First-principles data

Ca8Rh [Fm-3m], (111) surface, 19.1 Å film | MGGAC | electron work function 2.9 eV
SrPtAs(11-20) slab [P-6m2], 4.3 Å film | HSE06 hybrid DFT | electron work function 3.8 eV
Mg2ZrRh(100) slab [I4/mmm], 10.7 Å film | DFT-LDA | electron work function 3.3 eV
LaRh4Sn6 [I-42m], (001) surface, 14.4 Å film | BLYP | electron work function 4.0 eV
Ta2NbWC2(11-20) slab [P3m1], 7.7 Å film | DFT (PBEsol) | electron work function 3.8 eV
BaLa2Co(11-20) slab [R3m], 4.1 Å film | DFT (PBEsol) | electron work function 2.7 eV
HfV2P(100) slab [Cmcm], 8.3 Å film | vdW-DF3-opt2 | electron work function 3.9 eV
YFeAl4 [Pmma], (001) surface, 6.7 Å film | DFT (PBEsol) | electron work function 3.7 eV